compound & space group & theory & vibrational free energy (50 K) [meV/atom] & vibrational free energy (100 K) [meV/atom] & vibrational free energy (200 K) [meV/atom] & vibrational free energy (298 K) [meV/atom] & vibrational free energy (600 K) [meV/atom] & vibrational free energy (1000 K) [meV/atom] \\
\hline
ullmannite-type IrSbSe & - & r2SCAN meta-GGA & 32 & 29 & 11 & -17 & -146 & -377 \\
MnRb₃H₅ & #140 & r2SCAN meta-GGA & 80 & 75 & 57 & 32 & -78 & -276 \\
Al₈Mo₃ & #12 & r2SCAN meta-GGA & 51 & 50 & 41 & 23 & -72 & -255 \\
Bi2SnTe4 & R-3m & r2SCAN+rVV10 & 13 & 4 & -31 & -77 & -265 & -574 \\
Na3Y3(BO3)4 & P63mc & r2SCAN meta-GGA & 88 & 86 & 77 & 61 & -19 & -178 \\
SrCa4(PO4)3F & P63 & r2SCAN meta-GGA & 81 & 79 & 70 & 54 & -27 & -189 \\
FeAl3Si2 & Pbcn & r2SCAN meta-GGA & 51 & 50 & 40 & 22 & -73 & -257 \\
CuBSe2 & Pna21 & r2SCAN meta-GGA & 48 & 45 & 31 & 7 & -105 & -310 \\